DFT results

CsGeI3 (space group R3m) was studied in an optimally tuned hybrid (PBE-based), where its short-range HFX fraction αSR (tuned) equals 41.0 % and its spatial spread of the Wannier orbital on which the hybrid functional is tuned equals 2.65 Å².

Within an optimally tuned hybrid (PBE-based), cotunnite-type SnCl2 (space group Pnma) is found to have a short-range HFX fraction αSR (tuned) of 34.5 % and a spatial spread of the Wannier orbital on which the hybrid functional is tuned of 1.88 Å².